DFT results

amorphous In-Ga-Zn oxide (In:Ga:Zn = 3:1:1), Zn atom (bonded to 4 O; 3.48 Å from the defect) at an O vacancy holding one H (charge +1; as H on metal; the missing O was bonded to 1 In and 3 Zn; nearest metals In at 2.0 Å, Zn at 2.1 Å, Zn at 2.2 Å, Zn at 2.7 Å and Zn at 3.2 Å) by r2SCAN (remark: such values missed their lab check; a learned potential made the glass) → ⁶⁷Zn C_Q 41.9 MHz, electric-field-gradient (EFG) asymmetry η 0.30
amorphous InGaZnO4, In atom (bonded to 5 O; 2.78 Å from the defect) at interstitial H (charge +1; as a hydroxyl; nearest metals Ga at 2.4 Å, Ga at 2.6 Å, In at 2.7 Å, In at 2.8 Å and In at 2.8 Å) by r2SCAN (remark: not checked against measurements; a learned potential made the glass; without the cell's charged background, about 0.2 eV higher per unit of positive charge; with the core hole its sign may differ) → In 1s binding energy shift in the initial-state approximation, relative to the In mean in the pristine film 0.35 eV, initial-state In 1s core-level shift (CLS) from the same atom's binding energy in the pristine structure 0.11 eV
tetragonal tin(II) oxide, F interstitial (F(i)) by HSE06 (remark: a lower state may be missing; a charge may not be stable; a further charge may be stable; this method missed its lab check) → most positive stable charge state 1 e, lower limit of the stable charge states -1 e
reactant complex of the gas-phase abstraction Ir(EtCp)(cod) + CH3 → Ir(cyclo[C(CH2CH2)CHCHCHCH])(cod) + CH4, doublet; cod: 1,5-cyclooctadiene by r2SCAN-D4//ωB97X-D3(BJ) (remark: not checked against measurements) → relative enthalpy at 298 K (vs. separated reactants) -1.0 kJ mol⁻¹
low-cristobalite SiO2 (101) facet terminated by single silanols at 4.9/nm², surface O atom (bonded to Si, and to Hf of the adsorbate; 0.3 Å below the adsorbate-free surface's top heavy atom) beside the adsorbed product of the step O-Hf(C5H5)2Cl* + H2O → O-Hf(C5H5)2(OH)* + HCl (earlier: HfCp2Cl2 binds at O-H and loses Cl as HCl), 0.61 nm⁻² coverage by PBEsol ΔSCF on r2SCAN+rVV10 geometries (remark: its lab check passed, but had no case like this; the product may have lower forms) → BE(O 1s) relative to E_vac of the surface prior to adsorption (single-line experimental calibration) 536.51 eV, oxygen 1s core-electron binding energy shift (ΔCEBE) from the same level in the substrate -1.44 eV
polar orthorhombic ZrO2 (space group 29) with a cation-site Ce fraction of 3.12%, cell relaxed to zero stress, single Zr31CeO64 SQS, all units switched together through Pbcm, oxygen penetrating the cation planes by LDA (remark: the same calculation in r2SCAN+rVV10 missed its lab check; real films switch at far lower fields) → homogeneous-switching coercive field from the path's steepest slope, forward 14.0 MV/cm, theoretical intrinsic coercivity from the steepest slope of the polarization-reversal path, backward 14.0 MV/cm
diamond-cubic germanium, vacancy–vacancy complex (VGe–VGe), at the measured lattice, charge -2, spin 1, about C2h symmetry, nucleus: Ge with 3 Ge at 2.48 to 2.52 Å, with the most spin, mean of 4 alike by HSE06 (remark: the ground state is unsure; probably depends on the cell's size) → net spin within the atom's Voronoi cell 0.152 electrons, s-orbital spin population in the atom's PAW sphere 0.034 electrons, integrated p spin density inside the atomic PAW sphere 0.058 electrons, d-orbital spin population in the atom's PAW sphere 0.001 electrons
gaseous CoH(CO)3, name: tricarbonylhydridocobalt by CCSD(T)//ωB97X-D3(BJ) (remark: not checked against measurements; spin-contaminated) → adiabatic electron affinity EA_ad 1.66 eV, first VDE of the corresponding monoanion 2.16 eV
gas-phase DEA channel In(CF3) + e⁻ → In⁻ + CF3 by r2SCAN-D4//ωB97X-D3(BJ) (remark: not checked against measurements; an atom's spin-orbit lowering may be too small) → 0 K thermochemical limit for the reaction 1.80 eV
elementary step RhF6* + Zn* → RhF5* + ZnF* on Rh(111) by rev-vdW-DF2 (remark: this method missed its lab check; the path may rise further; a lower minimum lies just before the saddle; only an estimate, as no saddle converged; the top lies below the separated reactants or products) → ΔE‡ from the separately adsorbed reactants -0.13 eV
adsorbed layer of (CH3)3CN on Si-terminated Mo5Si3(110), 1.68 nm² surface supercell by RPBE//rev-vdW-DF2 (remark: not checked against measurements; the surface itself rearranges; at best metastable in rev-vdW-DF2; a forced packing, past saturation) → E_f/adsorbate (mean) at 5.4 per nm², gas references CH4, NH3 and H2 5.81 eV
cubic gold dialuminide (Fm-3m, cubic), interstitial O diffusion, highest-energy TS for 3D migration, O neighbors: 3 Al by r2SCAN (remark: rough, from a coarse k-mesh) → Ω_rel 9.5 Å³